First-principles data

Q: What does transition-state theory on PBEsol with r2SCAN+rVV10's prefactor give for a single Mn adatom on monolayer MoS2 (remark: the same calculation in r2SCAN+rVV10 missed its lab check on barriers; assumes that the spin changes freely along the path; functionals disagree on its spin)?
A: The hopping rate per path in the easiest direction at 25 °C is 38 s⁻¹, the hopping rate per path in the easiest direction at 100 °C is 6300 s⁻¹, the hopping rate per path in the easiest direction at 250 °C is 2.1e+06 s⁻¹ and the hopping rate per path in the easiest direction at 400 °C is 5.4e+07 s⁻¹.

Q: What does transition-state theory on RPBE with r2SCAN+rVV10's prefactor give for one adsorbed O atom on an Ir(111) substrate (remark: the same calculation in r2SCAN+rVV10 missed its lab check on barriers)?
A: The hopping rate per path in the easiest direction at 25 °C is 150000 s⁻¹, the hopping rate per path in the easiest direction at 100 °C is 5.7e+06 s⁻¹, the hopping rate per path in the easiest direction at 250 °C is 3.5e+08 s⁻¹ and the hopping rate per path in the easiest direction at 400 °C is 3.4e+09 s⁻¹.

Q: What does transition-state theory on RPBE with r2SCAN+rVV10's prefactor give for a lone Mo atom adsorbed on Cu(100) with both in-plane lattice constants expanded by 1.5% (remark: not checked against measurements)?
A: The hopping rate per path in the easiest direction at 25 °C is 27000 s⁻¹, the hopping rate per path in the easiest direction at 100 °C is 1.1e+06 s⁻¹, the hopping rate per path in the easiest direction at 250 °C is 7.4e+07 s⁻¹ and the hopping rate per path in the easiest direction at 400 °C is 7.7e+08 s⁻¹.

Task: estimate the transition-state theory on RPBE result for a single ruthenium adatom on Co(0001) whose surface layer is a quarter W (remark: not checked against measurements; a lower route may have been missed; functionals disagree on its spin; the added element's arrangement is assumed).
Answer: hopping rate per path in the easiest direction at 25 °C 3.5e+08 s⁻¹, hopping rate per path in the easiest direction at 100 °C 2.1e+09 s⁻¹, hopping rate per path in the easiest direction at 250 °C 1.6e+10 s⁻¹ and hopping rate per path in the easiest direction at 400 °C 5.1e+10 s⁻¹